Simulation summary

DFT-r2SCAN predicts that Au2ZnSn in Pmmn has a density of electronic states at ε_F of 0.32 per eV per atom.

DFT-r2SCAN gives cubic Ba₁₂Ag₆Ga in Im-3 an electric field gradient V_zz at Ba of -4.18 ×10²¹ V/m², a Ba-site field-gradient asymmetry parameter of 1, a Ba quadrupolar coupling magnitude of 23.9 MHz, a max. NQR freq. (Ba) of 13.8 MHz, an electric field gradient V_zz at Ag of 7.63 ×10²¹ V/m² and an Ag-site field-gradient asymmetry parameter of 0.31.

DFT-r2SCAN gives rhombohedral Ta₆NbCo₆ in R-3m an electric field gradient V_zz at Nb of -1.36 ×10²¹ V/m², a Nb-site field-gradient asymmetry parameter of 0.45, a Nb quadrupolar coupling magnitude of 10.5 MHz, a max. NQR freq. (Nb) of 1.72 MHz, an electric field gradient V_zz at Co of -1.80 ×10²¹ V/m² and a Co-site field-gradient asymmetry parameter of 0.42.

DFT-r2SCAN predicts that orthorhombic CaLa₅Pt₆ in Immm has an unscreened plasma energy of the conduction electrons of 4.47 eV, a smallest principal Drude plasma energy ħω_p of 3.99 eV, a lowest bulk plasmon energy of 11.14 eV, an α_s (opaque sample) of 45 %, a visible transmittance T_vis at a film thickness of 10 nm of 28 % and a hyperbolic window width of 0.00 eV.

DFT-r2SCAN predicts that tetragonal Ni₅Pt in P4/mmm has a formation energy per atom of 0.00 eV atom⁻¹.

DFT-r2SCAN predicts that orthorhombic BiIn₂WO₈ in Cmmm has an In quadrupolar coupling magnitude of 135 MHz, a max. NQR freq. (In) of 22.4 MHz, an electric field gradient V_zz at W of 8.04 ×10²¹ V/m² and a W-site field-gradient asymmetry parameter of 0.99.

DFT-r2SCAN predicts that monoclinic Zr₂W₂C₃ in C2/m has a theoretical E_g of 0.00 eV.

r2SCAN+rVV10 shifted to the HSE06 gap gives triclinic C₁₂H₁₄N₂O₃S in P-1 a principal refractive index at 589 nm (19° from a) of 1.58, a refractive index n for 589 nm light polarised at 31° to the c axis of 1.91 and a n (λ = 589 nm, E at 14° to b) of 1.98.

DFT-HSE06 gives hexagonal RbLiSeO₄ in P6₃ a theoretical smallest direct gap of 6.19 eV and a theoretical E_gap with SO coupling of 6.12 eV.

DFT-HSE06 predicts that tetragonal Li₂YPO in P4/mmm has a theoretical E_g of 0.56 eV.

DFT-r2SCAN predicts that Pd3ZnB in Cmmm has an unscreened plasma energy of the conduction electrons of 4.64 eV, a smallest principal Drude plasma energy ħω_p of 4.26 eV, a −ε′/ε″ (633 nm) of 0.00, an α_s (opaque sample) of 43 %, a visible transmittance T_vis at a film thickness of 10 nm of 25 % and a hyperbolic window width of 0.00 eV.

r2SCAN+rVV10 predicts that cubic Fr₂RbInI₆ in Fm-3m has a max. NQR freq. (I) of 177 MHz.

r2SCAN+rVV10 predicts that tetragonal FrLiMgTe₂ in I-4m2 has an electron occupation of the 5s subshell per tellurium atom of 1.8, an occupied Te 5s band centre relative to the VBM of -9.74 eV, an electron occupation of the 5p subshell per tellurium atom of 5.3 and an occupied Te 5p band centre relative to the VBM of -1.14 eV.

DFT-r2SCAN gives hexagonal U₅Ge₄ in P6₃/mcm a uranium 6d density of states at the Fermi energy per eV per uranium atom of 0.19, a uranium 5f density of states at the Fermi energy per eV per uranium atom of 1.17, a germanium 4s density of states at the Fermi energy per eV per germanium atom of 0.007 and a germanium 4p density of states at the Fermi energy per eV per germanium atom of 0.15.

DFT-r2SCAN gives Mg2Ga7 in P-31m an Im ε_inter at ħω = 0.5 eV of 90, an Im ε_inter at ħω = 0.75 eV of 85, an Im ε_inter at ħω = 1 eV of 62, an Im ε_inter at ħω = 1.25 eV of 51, an Im ε_inter at ħω = 1.5 eV of 50 and an Im ε_inter at ħω = 2 eV of 29.

DFT-r2SCAN gives monoclinic CuH₄P₂O₆ in P2₁/c a K_0 of 29 GPa.